Simulation summary

Cs2CuAuCl2Br4 [I4/mmm, tetragonal] by DD-RSH-CAM => theoretical widest DOS gap near the Fermi level E_F 2.210 eV, theoretical HOMO-LUMO energy gap ΔE_HL 1.236 eV